Computed values

crystal  space group  system  method  remark  result
thallium tantalum chloride Tl₂TaCl₆  P3̄m1  -  PBEsol  -  elastic constant C33 17.81 GPa; elastic constant C44 0.43 GPa; highest zone-centre vibration of the computed cell 341.7 cm⁻¹; Poisson's ratio (Hill average) 0.357
Fr₈Hg₂AsP₃  Pm  -  PET-MAD-S 1.6 (machine-learned potential)  -  bulk modulus 16 GPa
RhCu5  R32  (10-10) surface, 7.6 Å film  HSE12  doubtful: it includes the strain energy of another functional's geometry  surface energy 1.64 J/m2
Ba6Sr2Pd  Fm-3m  -  PBEsol  -  volume 53.7 Å³/atom
strontium molybdenum nickel phosphide SrMoNiP₂  I4̄m2  point defect V_Ni×, 25-atom supercell  HSEsol  -  density of states within about 0.4 eV of the Fermi level 0.358 states/eV per atom
Sr3MnN3  Cmcm  neutral N interstitial, 28-atom cell  PBEsol0  -  calculated widest gap near the Fermi level 1.946 eV; calculated gap between filled and empty levels 1.946 eV; net spin moment of the cell 1 μB; largest spin moment on one atom 1.861 μB
lithium silver scandium selenide LiAgSc₂Se₄  I4̄  -  LDA  -  calculated band gap 1.72 eV
strontium scandium silver telluride SrScAgTe₃  P2₁/m  (001)-oriented surface, 9.5 Å slab  HISS+SOC  -  calculated smallest direct gap 1.889 eV